AuPO4 [C2/c] / HSE / hole effective mass (harmonic mean over directions) 2.135 mₑ
ordered MoSSe0.5Te0.5 [C2/m] / LDA / hole effective mass (harmonic mean over directions) 1.138 mₑ
ordered AgAlS0.5Te1.5 [P1] / EV93 / hole effective mass (harmonic mean over directions) 0.367 mₑ
CsBr2F [P4/mmm] / mTASK (remark: doubtful) / hole effective mass (harmonic mean over directions) 2.362 mₑ
ordered Mg0.2Cd0.8S [R3m] / r²SCAN / hole effective mass (harmonic mean over directions) 0.456 mₑ
Hg2Zn2STe3 [Cm] / r²SCAN (remark: doubtful: the gap is so narrow that the bands may be inverted) / hole effective mass (harmonic mean over directions) 0.095 mₑ
CrTeBr [P-1] / r²SCAN+rVV10 / hole effective mass (harmonic mean over directions) 0.571 mₑ / largest single-site spin moment (m_max) 3.386 μB
NaGeSb [P63mc] / r²SCAN (remark: doubtful: the gap is so narrow that the bands may be inverted) / hole effective mass (harmonic mean over directions) 0.289 mₑ
ordered Ga0.75In0.25Se0.5S0.5 [Cm] / r²SCAN+D3(BJ) / hole effective mass (harmonic mean over directions) 0.345 mₑ
YAlN2 [Pna21] / r²SCAN+D3(BJ) / hole effective mass (harmonic mean over directions) 1.080 mₑ
SrCaAg2O4 [P-1] / HSE / hole effective mass (harmonic mean over directions) 0.782 mₑ / mixing energy relative to SrAgO2 and CaAgO2 in the C2/m structure 3.091 meV per atom
AgHS [Aem2], nanosheet, 4 layers / r²SCAN+D3(BJ) / hole effective mass (harmonic mean over directions) 0.414 mₑ
SrGeSe3 [C2/m] / r²SCAN+D3(BJ) / hole effective mass (harmonic mean over directions) 0.792 mₑ
palladium(II) oxychloride [I41/amd] / r²SCAN / hole effective mass (harmonic mean over directions) 1.692 mₑ
chalcopyrite CdSiAs2 [I-42d] / r²SCAN+D4 / hole effective mass (harmonic mean over directions) 0.161 mₑ
ordered Si0.5Ge0.5SSe [P21] / N12 (remark: doubtful) / hole effective mass (harmonic mean over directions) 1.974 mₑ
BaCdTiSe4 [P21/m] / r²SCAN / hole effective mass (harmonic mean over directions) 1.119 mₑ
PbMn2Br6 [C2/m] / optB86b-vdW+U (remark: doubtful) / hole effective mass (harmonic mean over directions) 1.267 mₑ
Ca3Mg6Sb2PAs3 [P31m] / HLE17 / hole effective mass (harmonic mean over directions) 0.334 mₑ
ordered Rb0.5Li0.5HBrCl [C2] / AM05 (remark: doubtful) / hole effective mass (harmonic mean over directions) 1.645 mₑ
Ba3SiGe2O9 [R-3m] / GGA-PBEsol / hole effective mass (harmonic mean over directions) 2.065 mₑ / G_Hill 75.45 GPa / E_VRH 189.6 GPa / C11 234.6 GPa / C12 81.84 GPa / C13 50.90 GPa
TiMnO4 [P2/c] / LDA (remark: not the ground state) / hole effective mass (harmonic mean over directions) 1.791 mₑ / largest single-site spin moment (m_max) 2.816 μB
CrGaSe3 [Cmc21] / rev-vdW-DF2 / hole effective mass (harmonic mean over directions) 0.516 mₑ / largest single-site spin moment (m_max) 2.936 μB
Rb2Al2As2O [P-1] / HSE (remark: doubtful) / hole effective mass (harmonic mean over directions) 0.472 mₑ
ordered Hf0.5Ti1.5Pd2InSb [C2] / HSE / hole effective mass (harmonic mean over directions) 0.777 mₑ
Al2Si2S3O3 [P1] / BEEF-vdW / hole effective mass (harmonic mean over directions) 1.393 mₑ
Pb2Cd2SnSe5 [R-3m] / LDA / hole effective mass (harmonic mean over directions) 0.394 mₑ
K2Li3Br5 [C2/m] / GGA-PBEsol / hole effective mass (harmonic mean over directions) 1.120 mₑ / G_Hill 8.99 GPa / E_VRH 23.01 GPa / ν_VRH 0.280 / longitudinal wave speed cL in a polycrystal 3.064 km/s
wolframite-type gallium tantalate / r²SCAN (remark: doubtful) / hole effective mass (harmonic mean over directions) 2.117 mₑ
K2PbSSe [P21/m] / r²SCAN / hole effective mass (harmonic mean over directions) 0.888 mₑ
Zn4SnPbGe2As8 [C2] / HSE / hole effective mass (harmonic mean over directions) 0.095 mₑ / mixing energy relative to Zn2SnGeAs4 and Zn2PbGeAs4 in the I-4 structure 0.944 meV per atom
Cu2ZnSnS4 [I-42m] / TASK / hole effective mass (harmonic mean over directions) 0.384 mₑ